bare Ni(111), surface Ni atom (bonded to H and 9 Ni, and to N of the adsorbate; 0.2 Å above the adsorbate-free surface's top heavy atom) beside the adsorbed product of the step NH3 → NH2* + H* (NH3 dissociates at a bond to H), coverage 1.20 per nm² by r²SCAN ΔSCF on r²SCAN+rVV10 geometries (remark: the product may have lower forms; about the mean of a spin-split line) => core-level Ni 2p3/2 binding-energy shift (relative to the substrate's own line) 0.14 eV, initial-state part of the Ni 2p3/2 shift (relative to the substrate's own line) -0.13 eV, final-state (screening) part of the Ni 2p3/2 shift (relative to the substrate's own line) 0.27 eV